First-principles data

| Crystal | Symmetry | Method | Volume [Å3/atom] |
|---|---|---|---|
| orthorhombic Fe2W2O9 | Cmc21 | HSE06 | 14 |
| tetragonal MnGe2 | I4/mcm | r²SCAN | 15 |
| monoclinic Rh2RuTe6 | P2/m | r2SCAN+rVV10 | 23 |
| MoTeSe | Cm | r2SCAN+rVV10 | 23 |
| orthorhombic Sr4CoN3 | Cmmm | r²SCAN | 22 |
| orthorhombic SrZnNiO3 | Pmc21 | r2SCAN+U | 12 |
| tetragonal BaAgO2 | P4/mmm | HSE06 | 17 |
| monoclinic Mg3ZrO5 | C2/m | r²SCAN | 10 |